First-principles data

HSE06 on r2SCAN geometries run on BeSe [No. 216], hexagonal stacking band of 4 layers on (111), two-interface total (remark: not checked against measurements) finished: fault energy = 76.8 mJ/m²
PBEsol on HSE06 geometries run on Si, S-O pair (S_Si–O_i), charge +1, spin 1/2, about C1 symmetry, nucleus: Si with 4 Si at 2.35 to 2.36 Å, 5.78 Å from the atom with the most spin finished: net spin on the atom (in its Voronoi cell) = 0.017 electrons